DFT results

We ran HISS on PdSi2 (Pnnm) and found that its volume is 15.5 Å³/atom.
We ran GAM on neutral antisite arsenic on the gallium sublattice (site 1 of 5) in Ga5AlAs2Sb4 (Pmm2) (24-atom supercell, elemental reference states) and found that its defect formation energy is 1.43 eV.
We ran r²SCAN+rVV10 on carbon substituting for selenium (site 1 of 2) in gallium monoselenide (P-6m2) (on 1 of 16 sublattice sites) (remark: doubtful) and found that its substitution energy is 4.17 eV.
We ran GGA-PBEsol on a slab cut parallel to the (001) plane of MgRuO4 (film thickness ca. 8 Å, Miller indices {101} in the underlying tetragonal lattice, Se substitution at the outermost O positions) and found that its density of states within about 0.2 eV of the Fermi level is 0.552 states/eV per atom, its spin polarisation near the Fermi level is 31.35 % and its largest spin moment on one atom is 0.826 μB.
We ran r2SCAN meta-GGA on bromine substituting for magnesium in pyrite-type magnesium dioxide (on 1 of 8 sublattice sites) and found that its substitution energy is 10.21 eV.
We ran GGA-PBEsol on NaAg2TlSe2 (P-3m1) and found that its computed band gap is 0.00 eV.
When Sc substituting for Nb in Nb3Rh (Pm-3n) (1 in 24) is calculated with GGA-PBEsol, the density of states within about 0.4 eV of the Fermi level is 0.870 states/eV per atom.
When CuIn2AsS2 (I-4m2) is calculated with GGA-PBEsol, the volume is 23.1 Å³/atom.